Computed values

formula  space group  case  functional  remark  result  experimental value
ordered Cd0.5Zn0.5Cl2  C2/m, no. 12  nanosheet, layer number N = 1  HSE06@PBE  -  theoretical lowest direct band-gap energy E_dir 5.430 eV  -
ordered AlP0.75Sb0.25(11-20) surface  R3m, no. 160  6.0 Å thick film  PET-OMAD-S (machine-learned potential)  -  specific surface energy 0.85 J/m²  -
orthorhombic PtSi  -  neutral platinum self-interstitial (Pt(i)), 32-atom supercell, Si-rich conditions  SCAN  doubtful: it includes the strain energy of another functional's geometry  ΔE_f 2.40 eV  -
Ge3Sb2Se6  Cm  Si substituting for Sb (site 1 of 2), 1 in 6  LDA  doubtful: it includes the strain energy of another functional's geometry  substitution energy 0.02 eV  -
SnHfNb2S8  P3m1, no. 156  neutral sulfur vacancy (VS) (site 8 of 8), relative to the pure elements, supercell of 48 atoms  PBE+D3(BJ)  -  ΔE_f 1.75 eV  -
ordered Si0.5Ge0.5  P-3m1, no. 164  neutral germanium vacancy (VGe) (next to 4 Ge), 32-atom supercell at -1.2% (0001) epitaxial strain  PBEsol  -  mean radial displacement of the defect's first coordination shell (positive outward) -0.330 Å; greatest distance moved by any host atom 0.434 Å  -
Hf2ZrS6  C2/m, no. 12  nanosheet, layer number N = 1  PBE+D3(BJ)  -  electron affinity 5.21 eV  -
BaFeNiAl9  P-6m2, no. 187  -  PBE  doubtful: it includes the strain energy of another functional's geometry  heat of formation -0.37 eV per atom  -
ordered W0.75Mo0.25Si2  P2/m, no. 10  neutral carbon at an interstitial site (C(i)), supercell size: 24 atoms  PBEsol  -  N(E) within ~0.4 eV of E_F 0.164 states/eV per atom  -
corundum-type In2O3(0001) surface  -  4.8 Å thick film  LDA  -  ionization energy 5.83 eV  In2O3 (Ia-3): ionisation energy 8.15 eV
rutile GeO2  P42/mnm  N substituting for O, under -2% of biaxial strain in the (001) plane, 1 in 16  PBEsol  -  a 4.342 Å; cell parameter along the c axis 2.939 Å; average bond length at the dopant site (3 nearest neighbors) 1.901 Å; atomic volume change ΔΩ/Ω_0 0.516 %  -
YGa2  P6/mmm, no. 191  cadmium substituting for gallium (CdGa), 1-in-16 replacement  r²SCAN  doubtful: it includes the strain energy of another functional's geometry  substitution energy 1.75 eV  -
ordered Sn0.125Si0.375Ge0.5  P-43m, no. 215  -  PW91  -  ΔH_mix relative to SiGe (F-43m) and SnGe (F-43m) 38.77 meV/atom  -
Cs4Bi3Cl3  Cm, no. 8  -  MACE-MPA-0 (machine-learned potential)  -  average volume per atom 50.5 Å3/atom  -
BaTiO3  Pmm2  neutral Ba vacancy, under +1.5% of biaxial strain in the (100) plane, 30-atom cell, from the pure elements  PBEsol  -  ΔE_f 9.14 eV  -
bcc Fe  Im-3m  (110) surface, 5.9 Å film  PBE  -  net spin moment 2.59 μB/atom  -